PBEsol gives a neutral Pd vacancy in PdAg2F5 in P-1 (32-atom cell) a total magnetic moment per cell of 0.001 μ_B and a maximum local spin moment of 0.453 μ_B.
LDA gives a neutral zirconium-site vacancy (site 1 of 3) in HfZr₃O₈ in Cm (36-atom cell) a total magnetic moment per cell of 2 μ_B and a maximum local spin moment of 0.533 μ_B.
LDA+U predicts that a substitutional potassium impurity at the rubidium site in perovskite RbUO₃ (1 in 7) has a total magnetic moment per cell of 7 μ_B and a maximum local spin moment of 0.854 μ_B.
PBEsol predicts that a neutral indium-site vacancy (site 3 of 5) in In₂PAs in Pmm2 (32-atom cell) (remark: doubtful: two programs disagree under PBEsol) has a total magnetic moment per cell of 0.451 μ_B.